Calculated properties

crystal & space group & system & theory & result \\
\hline
LaAgOTe & P4/nmm & p-type carriers & HSE06+SOC & Seebeck coefficient at 300 K and a carrier concentration of 1e+18 cm⁻³ 406 μV K⁻¹; Seebeck coefficient at 300 K and a carrier concentration of 1e+19 cm⁻³ 218 μV K⁻¹; Seebeck coefficient at 300 K and a carrier concentration of 1e+20 cm⁻³ 86 μV K⁻¹; Seebeck coefficient at 300 K and a carrier concentration of 1e+21 cm⁻³ 33 μV K⁻¹ \\
SrZnOSe & P6₃mc & conduction electrons & HSE06+SOC & Seebeck coefficient at 300 K and a carrier concentration of 1e+18 cm⁻³ -304 μV K⁻¹; Seebeck coefficient at 300 K and a carrier concentration of 1e+19 cm⁻³ -129 μV K⁻¹; Seebeck coefficient at 300 K and a carrier concentration of 1e+20 cm⁻³ -35 μV K⁻¹ \\
FeSi-type RhSn & - & p-type carriers & HSE06+SOC & Seebeck coefficient at 300 K and a carrier concentration of 1e+18 cm⁻³ 33 μV K⁻¹; Seebeck coefficient at 300 K and a carrier concentration of 1e+19 cm⁻³ 33 μV K⁻¹; Seebeck coefficient at 300 K and a carrier concentration of 1e+20 cm⁻³ 33 μV K⁻¹; Seebeck coefficient at 300 K and a carrier concentration of 1e+21 cm⁻³ 29 μV K⁻¹ \\
La3InO6 & Cmc21 & holes & r2SCAN+SOC & Seebeck coefficient at 300 K and a carrier concentration of 1e+18 cm⁻³ 692 μV K⁻¹; Seebeck coefficient at 300 K and a carrier concentration of 1e+19 cm⁻³ 495 μV K⁻¹; Seebeck coefficient at 300 K and a carrier concentration of 1e+20 cm⁻³ 301 μV K⁻¹; Seebeck coefficient at 300 K and a carrier concentration of 1e+21 cm⁻³ 135 μV K⁻¹ \\